DFT results

hydrogenated amorphous silicon carbonitride (SiCN:H) with 39% H (modelled as Si36N22C28H54), reaction Si-N + NH3 → Si-NH2 + H-N of one molecule with one Si-N bond, at one 1.72 Å bond picked as typical, with the attacked Si bonded to 2 N and 2 C, and the leaving N to 3 Si at angles of 113° and 121° to the bond by r²SCAN+rVV10 (remark: not checked against measurements; the glass is a bond-switching model) -> insertion energy of the intact molecule from the gas phase to a site beside the bond in the empty glass -0.41 eV
organosilicate glass (SiCOH) with two methyl groups to three Si (modelled as Si27C18O45H54), reaction Si-O + NH3 → Si-NH2 + H-O of one molecule with one Si-O bond, at one 1.63 Å bond picked for a low product, with the attacked Si bonded to 3 O and 1 C, and the leaving O to 2 Si at an angle of 138° to the bond by r²SCAN+rVV10 (remark: not checked against measurements; the glass is a bond-switching model) -> insertion energy of the intact molecule from the gas phase to a site beside the bond in the empty glass 0.32 eV